Simulation summary

At the HSE06 on r²SCAN geometries level, an O atom (bonded to 2 In and 2 Zn; 2.93 Å from the defect) at an O vacancy (charge 0; the missing O was bonded to 3 In and 1 Zn; nearest metals Zn at 1.8 Å, In at 2.1 Å, In at 2.6 Å, In at 2.7 Å and Ga at 3.1 Å) in amorphous In-Ga-Zn oxide (In:Ga:Zn = 4:2:3) (remark: such values missed their lab check; a learned potential made the glass; the sign means little, as η is near 1) shows a ¹⁷O NMR quadrupolar coupling parameter C_Q of 1.38 MHz. At the LDA on r²SCAN+rVV10 geometries level, a T-phase (P42/nmc) ZrO2 (001) film with 6 layers of metal ions and vacuum on both sides (indexed on a 3.6 × 3.6 × 5.2 Å cell, with 1 NH3 taken up on each face per 26 Å² cell) (remark: not checked against measurements) shows an energy of the parent bulk crystal relative to the bulk monoclinic (P21/c) phase of 54.7 meV per cation. At the RPBE//rev-vdW-DF2 level, CCHCH2CCCH2CH2CO adsorbed on the Ru(0001) surface (remark: the same calculation in rev-vdW-DF2 missed its lab check) shows a formation energy taking CH4(g), H2O(g) and H2(g) as reference states of 9.66 eV. According to RPBE//rev-vdW-DF2, the HCl adsorbate on the Si termination of TiSi2(111) (C54 structure) with an existing chlorine adlayer of 10.3 atoms nm⁻² (1.36 nm² cell) (remark: the same calculation in rev-vdW-DF2 missed its lab check on clean surfaces; the surface itself rearranges; the layer rearranges into a lower form than its reference; an adsorbed state may be short-lived; the layer has a lower arrangement that the search missed; may include a further rebuilding of the surface) has an adsorbate binding energy (negative = attractive) of 0.08 eV and a coverage-induced change in adsorption energy from the clean surface (positive if weaker) of 0.05 eV.